Simulation summary

## SiH2Cl adsorbed on Si-terminated CoSi2(111) precovered with 3.4 (EtCp) per nm², 1.49 nm² cell
rev-vdW-DF2 results
remark: the layer has a lower arrangement that the search missed
shortest Si-Co distance (adsorbate Si, surface Co): 2.30 angstrom
shortest bond from adsorbate Si to surface Si: 2.57 angstrom
longest silicon-hydrogen bond length in the adsorbate: 1.51 angstrom
d_Si–Cl of the adsorbed species: 2.18 angstrom

## SiH3 adsorbed on Co/Si-terminated CoSi(100) precovered with 6.8 CH3 per nm², 1.17 nm² cell
rev-vdW-DF2 results
shortest Si-Co distance (adsorbate Si, surface Co): 2.26 angstrom
shortest bond from adsorbate Si to surface Si: 2.67 angstrom
shortest H-Co distance (adsorbate H, surface Co): 1.58 angstrom
longest silicon-hydrogen bond length in the adsorbate: 1.71 angstrom